First-principles data

Formula  Symmetry  System  Method  Result
PtS8Sn2Zr  P3m1  -  r2SCAN+rVV10  formation energy -0.9 eV per atom
CdGa3  Cmmm  -  r2SCAN-L  calculated band gap 0.0 eV
Br2I2K2Te  Fmmm  -  hybrid DFT (HSE06)  calculated band gap 2.4 eV
Ge3Cl8  F-43c  at 4 GPa  HSE06+D3(BJ)  electron effective mass 0.97 electron masses